DFT results

r2SCAN predicts that Cs2La3YCl14 (space group No. 63) has a magnetic moment of 0.0 μB/atom.